- rhombohedral AlAsGa<sub>3</sub>P<sub>3</sub> (R3m), v<sub>Al</sub><sup>×</sup>, 32-atom cell, from the pure elements: revPBE (remark: doubtful: it includes the strain energy of another functional's geometry) E<sub>form</sub> 4.25 eV
- monoclinic Sb<sub>3</sub>ScSe<sub>2</sub>Te<sub>4</sub> (Pm): rev-vdW-DF2 calculated E<sub>g</sub>^dir 0.642 eV
- tetragonal N<sub>2</sub>ScY (P4/nmm): HSE06 calculated E<sub>g</sub>^dir 1.045 eV
- PdTaNbSe6 (Cm), As substituting for Se (site 1 of 6), 1 in 30: SevenNet-0 (machine-learned potential) (remark: doubtful: it includes the strain energy of another functional's geometry) ΔE<sub>sub</sub> 1.03 eV